At the vdW-DF3-opt1 level, an I_Te center in tetragonal Nb2Te (P4/nmm) (1/8 substitution) shows a density of states within about 0.4 eV of the Fermi level of 0.718 states/eV per atom.

According to r²SCAN, monoclinic Ga3In2P2Sb3 (Cm) has a calculated band gap of 0.27 eV.

At the PET-OMat-S (machine-learned potential) level, Bi substituting for Te in MgCd3Te4 (P-43m) (1 in 16) shows a substitution energy of 1.78 eV.

At the MACE-MPA-0 (machine-learned potential) level, the (100) face of tetragonal Cs2O4U (I4/mmm) (slab thickness = 10.9 Å) shows a surface energy of 0.51 J/m2.

According to r²SCAN, the (010) face of orthorhombic Mg2Pd3Pt (Cmmm) (slab thickness = 18.2 Å) has a surface energy of 1.44 J/m2.

At the PET-OMAD-S (machine-learned potential) level, monoclinic As5Mg3Sb (Cc) shows a shear modulus (Hill average) of 27.01 GPa, a Young's modulus (Hill average) of 69.19 GPa, a highest zone-centre vibration of the computed cell of 297.4 cm⁻¹, an energy of mixing from MgSb2 and MgAs2 in the Cmce structure of 15.35 meV/atom, a Poisson's ratio (Hill average) of 0.281 and a longitudinal speed of sound in a polycrystal of 4.337 km/s.

At the HSE level, tetragonal CuY3 (P4/mmm) shows a density of states within about 0.2 eV of the Fermi level of 1.131 states/eV per atom and a mean Fermi velocity of 2.768 10⁵ m/s.

At the HSE06+D3(BJ) level, a S_i× center in trigonal SSe7Ta2W2 (P3m1) (36-atom supercell) shows a density of states within about 0.4 eV of the Fermi level of 0.309 states/eV per atom.

According to GGA-PBEsol, a Ca_i× center in rhombohedral CaI6Th (R-3) (pure-element reservoirs, 32-atom supercell) has a formation energy of -0.50 eV.

At the HSE12s level, TaMoN (P4/nmm) shows a calculated band gap of 0.00 eV.

According to HSE, VCo3 (Pm-3m) has a density of states within about 0.4 eV of the Fermi level of 0.351 states/eV per atom.

At the r²SCAN level, the (110) face of tetragonal InRu4Sc5 (P4/mmm) (slab thickness = 6.8 Å) shows a surface energy of 1.91 J/m2.

According to MACE-MPA-0 (machine-learned potential), triclinic AlGaNb2O8 (P-1) has a bulk modulus of 183 GPa.

According to M06-SX, Cs2SnBr3ClI2 (Fmm2) (remark: doubtful: it includes the strain energy of another functional's geometry) has an energy of mixing from Cs2SnBr4I2 and Cs2SnCl4I2 in the I4/mmm structure of 2.776 meV/atom.

According to HSE, monoclinic Bi5Sn2Sr4 (P2/m) has a density of states within about 0.4 eV of the Fermi level of 0.395 states/eV per atom.

At the DFT-LDA level, the (100) face of monoclinic BaGaLiP2 (C2/m) (slab thickness = 10.8 Å) shows an ionization energy of 3.50 eV.

At the DD-PBE0 level, a Te_S center in tetragonal AgCd2S4Tl (I-42m) (1/16 substitution) (remark: doubtful) shows a calculated widest gap near the Fermi level of 0.939 eV.

At the r²SCAN level, orthorhombic CsCuSe2Zn (Cmme) shows a calculated widest gap near the Fermi level of 2.343 eV and a calculated gap between filled and empty levels of 2.343 eV.

At the GGA-PBEsol level, the (100) face of monoclinic AgAl (C2/m) (slab thickness = 12.2 Å) shows a work function of 4.47 eV.

According to rVV10, a H_i× center in trigonal MoS8TiW2 (P3m1) (pure-element reservoirs, 48-atom supercell) has a formation energy of 0.11 eV.

According to EAM (force field), the (10-10) face of hexagonal Ti5Zr (P-62m) (slab thickness = 13.3 Å) has a surface energy of 1.49 J/m2.

According to r²SCAN, Zn substituting for Ga (site 4 of 4) in ScGa4Al3N8 (Cm) (1 in 8) (remark: doubtful) has a net spin moment of the cell of 0.125 μB and a largest spin moment on one atom of 0.042 μB.

According to rev-vdW-DF2, a 2D slab of rhombohedral Cl6Cu2Te (R-3) (1-layer slab) has a cleavage energy of 0.24 J/m2.

At the r²SCAN level, a Sn_In center in tetragonal CrHf2In (P4/mmm) (1/8 substitution) shows a density of states within about 0.4 eV of the Fermi level of 0.603 states/eV per atom.

According to GGA-PBEsol, the (100) face of tetragonal As2Np (P4/nmm) (slab thickness = 7.8 Å) has a net magnetic moment of 1.03 μB/atom.

According to PET-OMat-S+D3(BJ) (machine-learned potential), monoclinic O4SrW (P2/c) has a volume of 14.3 Å³/atom.

At the HSE level, the (010) surface of Ca2AlSi (Amm2) (19.9 Å film) shows a work function of 3.39 eV.

At the r2SCAN+D3(BJ)-ATM level, a Sc_Ta center (6-fold site) in rhombohedral C2Ta3 (R-3m) (1/21 substitution) shows a density of states within about 0.4 eV of the Fermi level of 0.284 states/eV per atom.

At the MACE-MPA-0 (machine-learned potential) level, ZrRuNiIn (F-43m) shows a lowest optical phonon at the zone centre (negative if imaginary) of 154.2 cm⁻¹.

At the r²SCAN level, the (001) face of orthorhombic ScTi3 (Pmmn) (slab thickness = 5.2 Å) shows a work function of 3.32 eV.

According to r²SCAN, trigonal Al2BaGe2La (P-3m1) has a formation energy of -0.67 eV/atom.

According to GGA-PBEsol, orthorhombic La2N3OTa (Immm) has a bulk modulus of 191 GPa.